Calculated properties

With PBEsol, we obtain for a neutral Pd monovacancy (site 1 of 3) in Ca2Pd4ZnSb3 (P-4m2, No. 115) (30-atom supercell, referenced to the pure elements) an E_f of 1.09 eV.
Calculations on a neutral Zn monovacancy (site 1 of 2) in CaZnGe (P-6m2, No. 187) (36-atom supercell, referenced to the pure elements) with mBEEF (remark: doubtful: it includes the strain energy of another functional's geometry) yield an E_f of 1.16 eV.
Calculations on the neutral He interstitial in Fr2Se3 (Cc, No. 9) (30-atom cell, Se-rich growth conditions) with HSE06 (remark: doubtful: it includes the strain energy of another functional's geometry) yield an E_f of 0.26 eV.
Calculations on a neutral Sr vacancy in Cs2SrMgBi2 (P-4m2) (24-atom cell, from the pure elements) with PBEsol yield an E_f of 3.31 eV.
Calculations on a neutral Se monovacancy (site 1 of 3) in NbW3S2Se6 (Imm2, No. 44) (24-atom supercell, referenced to the pure elements) with rVV10 yield an E_f of 2.56 eV.
Calculations on a neutral Fe-on-Si antisite in ordered Mn2FeGe0.5Si0.5 (P-4m2, No. 115) (32-atom supercell, referenced to the pure elements) with r2SCAN+rVV10 yield an E_f of 1.14 eV.
With r2SCAN+D3(BJ), we obtain for a neutral H interstitial in LuF3 (Pm-3m) (32-atom cell, Lu-rich) (remark: doubtful: it includes the strain energy of another functional's geometry) an E_f of 2.18 eV.
Calculations on a neutral Ni vacancy (4-fold site) in Ca2NbNi3As4 (P-4m2) (30-atom cell, from the pure elements) with r2SCAN yield an E_f of 0.91 eV.
With AM05, we obtain for a neutral Ge monovacancy (site 2 of 3) in ordered Si0.5Ge0.5 (C2, No. 5) (30-atom cell, Ge-rich growth conditions) (remark: doubtful: it includes the strain energy of another functional's geometry) an E_f of 2.99 eV.
Calculations on a neutral O interstitial in Ti2Mo6CN3 (C2) (36-atom cell, from the pure elements) with PBEsol yield an E_f of -2.19 eV.
With PBEsol, we obtain for a neutral Zr-on-Mg antisite in Mg3Hf3Zr (P6_3/m, No. 176) (28-atom supercell, referenced to the pure elements) an E_f of -0.08 eV.
With PET-OMat-S (machine-learned potential), we obtain for the neutral Cu interstitial in ordered Ge2.5Si4.5C (Pmm2, No. 25) (32-atom supercell, referenced to the pure elements) an E_f of 1.56 eV.
With r2SCAN, we obtain for a neutral Nb monovacancy (site 1 of 2) in columbium carbide (NbC) (P6_3/mmc, No. 194) (48-atom cell, Nb-rich growth conditions) an E_f of 4.72 eV.
Calculations on a neutral W-on-Mo antisite (site 1 of 2) in ordered W0.5Mo0.5STe (Pm, No. 6) (24-atom supercell, referenced to the pure elements) with MACE-MPA-0 (machine-learned potential) (remark: doubtful: it includes the strain energy of another functional's geometry) yield an E_f of 0.34 eV.
Calculations on the neutral C interstitial in Hf4Al3 (Cmmm, No. 65) (28-atom cell, Al-rich growth conditions) with PBEsol (remark: doubtful) yield an E_f of 1.29 eV.
With PBEsol, we obtain for a neutral O interstitial in Zr3ZnIn2 (P4/mmm) (24-atom cell, from the pure elements) an E_f of -3.48 eV.